Simulation summary

According to r²SCAN, K₂TlAlF₆ in R-3, No. 148 has an ab-plane hole mass of 13 mₑ and a hole eff. mass (c direction) of 17 mₑ.
At the r2SCAN+rVV10 level, BTe in R-3m shows an ab-plane hole mass of 1.2 mₑ and a hole eff. mass (c direction) of 0.26 mₑ.
According to r2SCAN+rVV10, Ba₂InTiS₅ in Cmc2₁, No. 36 has a m*h,a of 2.3 mₑ.
According to r²SCAN, Li₂CeS₃ in C2/c, No. 15 has a hole effective mass along a direction 9° from [101] of 0.66 mₑ, a mh* (∥ b) of 0.79 mₑ and a hole effective mass along a direction 11° from [10−1] of 6.2 mₑ.
According to r²SCAN, CsRhF6 in R-3 has a hole eff. mass (c direction) of 12 mₑ.
According to r²SCAN, Tl2CdZnF6 in P4/mmm has an ab-plane hole mass of 0.63 mₑ.
According to r²SCAN, Ga(OH)₃ in R-3, No. 148 has an ab-plane hole mass of 9.1 mₑ and a hole eff. mass (c direction) of 7.1 mₑ.
At the r2SCAN+rVV10 level, TiSbO₃Cl in C2/m, No. 12 shows a hole effective mass at 7° from the a axis of 1.2 mₑ, a mh* (∥ b) of 2.2 mₑ and an effective hole mass along a direction tilted 7° from the normal to the a–b plane of 9.0 mₑ.
According to r2SCAN+U, CaCr₂HfO₆ in R3, No. 146 has an ab-plane hole mass of 12 mₑ and a hole eff. mass (c direction) of 42 mₑ.
According to r2SCAN+rVV10, Cs₃SrCd₂Cl₉ in P-3m1, No. 164 has an ab-plane hole mass of 1.3 mₑ and a hole eff. mass (c direction) of 1.9 mₑ.
At the r2SCAN+rVV10 level, C₆H₈CaN₂O₈S₂ in P-1, No. 2 shows a m*h,a of 7.2 mₑ.
At the r2SCAN+rVV10 level, C₁₅H₁₀F₅NO in Cc, No. 9 shows a hole effective mass along [10−1] of 8.3 mₑ, a hole effective mass along a direction 18° from [101] of 16 mₑ and a mh* (∥ b) of 18 mₑ.
According to r²SCAN, Li₃PuS₃ in R-3, No. 148 has an ab-plane hole mass of 14 mₑ.
At the r2SCAN+rVV10 level, SrPb₃S₄ in Cmmm, No. 65 shows a hole eff. mass (c direction) of 0.16 mₑ, a mh* (∥ b) of 0.19 mₑ and a m*h,a of 0.19 mₑ.
According to r2SCAN+rVV10, C₆H₄CuN₆O₂ in P2₁/m, No. 11 has a m*h,a of 3.6 mₑ and a mh* (∥ b) of 8.8 mₑ.
At the r2SCAN+rVV10 level, CsRbMoS₄ in P2₁/m, No. 11 shows a mh* (∥ b) of 0.84 mₑ and a hole effective mass at 2° from the a axis of 1.4 mₑ.
According to r2SCAN+rVV10, Cs₂CeSc₂Se₆ in C2/m, No. 12 has a m*h,a of 0.69 mₑ and a mh* (∥ b) of 0.90 mₑ.
According to r²SCAN, Rb₃Sc(AsO₄)₂ in P-3m1, No. 164 has an ab-plane hole mass of 6.8 mₑ and a hole eff. mass (c direction) of 3.1 mₑ.
At the r²SCAN level, K₆Cd₂O₅ in Cm, No. 8 shows a mh* (∥ b) of 14 mₑ and a hole effective mass at 18° from the a axis of 19 mₑ.
According to r²SCAN, Sr₂Bi₃V₃O₁₄ in P-1, No. 2 has a mh* (∥ b) of 2.0 mₑ, a hole effective mass along a direction 18° from [111] of 25 mₑ and a hole effective mass along a direction 24° from [10−1] of 48 mₑ.
According to r²SCAN, Li₄Y₃BiSe₈ in R-3m, No. 166 has an ab-plane hole mass of 0.63 mₑ and a hole eff. mass (c direction) of 1.1 mₑ.
At the r²SCAN level, SrHoSi₄N₇ in P6₃mc, No. 186 shows an ab-plane hole mass of 5.9 mₑ and a hole eff. mass (c direction) of 0.81 mₑ.
According to r2SCAN+rVV10, KGeH in P21/m has an effective hole mass along a direction tilted 9° from the normal to the a–b plane of 0.37 mₑ, a mh* (∥ b) of 2.6 mₑ and a hole effective mass at 9° from the a axis of 3.8 mₑ.
At the r2SCAN+rVV10 level, Rb₃InBr₄ in I4/mmm, No. 139 shows an ab-plane hole mass of 0.36 mₑ and a hole eff. mass (c direction) of 12 mₑ.
At the r2SCAN+rVV10 level, C₆H₁₄Cl₂N₈Sn in P2₁/c, No. 14 shows a mh* (∥ b) of 2.9 mₑ, a hole effective mass at 20 degrees from the crystallographic c direction of 12 mₑ and a hole effective mass at 20° from the a* axis of 25 mₑ.
According to r2SCAN+rVV10, K₂SrGeCl₆ in R3, No. 146 has an ab-plane hole mass of 2.1 mₑ and a hole eff. mass (c direction) of 2.2 mₑ.
At the r²SCAN level, Sn₂O(SO₄) in P-42₁c, No. 114 shows an ab-plane hole mass of 4.3 mₑ and a hole eff. mass (c direction) of 3.3 mₑ.
At the r2SCAN+rVV10 level, YScI₆ in C2, No. 5 shows an effective hole mass along a direction tilted 19° from the normal to the a–b plane of 0.67 mₑ, a hole effective mass at 19° from the a axis of 1.6 mₑ and a mh* (∥ b) of 3.4 mₑ.
According to r²SCAN, LuInO3 in P63cm has an ab-plane hole mass of 4.5 mₑ and a hole eff. mass (c direction) of 1.6 mₑ.
At the r²SCAN level, BaLaInO₄ in P2₁/c, No. 14 shows a hole effective mass at 2 degrees from the crystallographic c direction of 0.82 mₑ, a mh* (∥ b) of 4.1 mₑ and a hole effective mass at 2° from the a* axis of 5.9 mₑ.
At the r2SCAN+rVV10 level, BiInTe₃ in P2₁/m, No. 11 shows a mh* (∥ b) of 0.28 mₑ, a m*h,a of 3.7 mₑ and a hole eff. mass (c direction) of 30 mₑ.
At the r2SCAN+rVV10 level, Si(NH₃)₂F₄·2NH₃ in Cmce, No. 64 shows a hole eff. mass (c direction) of 2.5 mₑ and a m*h,a of 12 mₑ.